Calculated properties

Task: estimate the r²SCAN result for Sc3GaN (space group Pm-3m) (partner: Ag(001)).
Answer: work of adhesion to Ag(001) by r2SCAN 2.21 J/m²

Task: estimate the r²SCAN result for Sc2ZrN3 (space group Immm) (partner: Ag(001), face: (0 1 0)).
Answer: work of adhesion to Ag(001) by r2SCAN 0.81 J/m², wetting ratio with Ag(001) by r2SCAN 0.40 and energy of the interface with Ag(001) by r2SCAN 1.67 J/m²